Within r2SCAN shifted to the HSE06 gap, TlTaV₂O₈ [Pnma, no. 62] is found to have a refractive index at 589 nm (along a) of 2.20, a refractive index at 589 nm (along b) of 2.19 and a refractive index at 589 nm (along c) of 2.22.
Cu₂CoGeSe₄ [I-4, no. 82] was studied in DFT-r2SCAN, where its largest spin moment within a sphere equals 2.24 μB.
Within DFT-r2SCAN, Zr₃RuRh₂Ga₃ [P-62m, no. 189] is found to have an electrons per atom (filled shells, Zr 4d) of 2.9, a band centre from the Fermi level (filled shells, Zr 4d) of -2.45 eV, an electrons per atom (filled shells, Ru 4d) of 7.4, a band centre from the Fermi level (filled shells, Ru 4d) of -2.32 eV, an electrons per atom (filled shells, Rh 4d) of 8.3 and a band centre from the Fermi level (filled shells, Rh 4d) of -3.00 eV.
Within DFT-r2SCAN, TiPtP [P-62m] is found to have a field gradient Vzz (Ti) of -3.59 ×10²¹ V/m², a field gradient's asymmetry (Ti) of 0.11, a quadrupole coupling size (Ti) of 21.4 MHz and a highest NQR line (Ti) of 4.59 MHz.
Within DFT-r2SCAN, Pt₂ZnAl [I4/mmm, no. 139] is found to have a nearest neighbours (Pt–Al) of 2.67 Å and a nearest neighbours (Pt–Zn) of 2.67 Å.
Within DFT-HSE06, YSc₅N₆ [C2/m, no. 12] is found to have a calculated band gap of 0.95 eV.
Fe₂Pd₂Au [C2/m, no. 12] was studied in DFT-r2SCAN, where its net magnetic moment equals 1.41 μB per atom.
Within r2SCAN+U, CuMg₆ZnO₈ [P4/mmm, no. 123] is found to have an energy above hull of 39 meV/atom and a density of 4.46 g/cm³.
Within r2SCAN+rVV10, AgMnTe2 [P21/m] is found to have a plasma frequency of 2.37 eV, a rms Fermi velocity of 3.72 ×10⁵ m/s, a resistivity times mean free path of 35.0 ×10⁻¹⁶ Ω m², a lowest plasma frequency of 2.11 eV, a highest plasma frequency of 2.58 eV and a resistivity times mean free path along best axis of 30.3 ×10⁻¹⁶ Ω m².
Within DFT-r2SCAN, Rb₃BiCd₂O₆ [C2/m, no. 12] is found to have an electrons per atom (filled shells, Rb 4p) of 5.9, a band centre from the valence band top (filled shells, Rb 4p) of -10.08 eV, an electrons per atom (filled shells, Bi 6s) of 1.0, a band centre from the valence band top (filled shells, Bi 6s) of -8.35 eV, an electrons per atom (filled shells, Bi 6p) of 1.2 and a band centre from the valence band top (filled shells, Bi 6p) of -3.26 eV.
Within DFT-r2SCAN, Rh₃ZnC [Pm-3m, no. 221] is found to have a formation energy of -0.10 eV per atom.
Within r2SCAN+rVV10, C9H10BF3N3P [P21] is found to have a bulk over shear modulus of 2.60, a longitudinal sound speed of 3.50 km/s, a transverse sound speed of 1.77 km/s, a mean sound speed of 1.98 km/s, a Debye temperature of 273 K and a minimum lattice thermal conductivity of 0.84 W/(m K).